KCo2F6 [Imma] / r2SCAN+U / E_form -2.44 eV atom⁻¹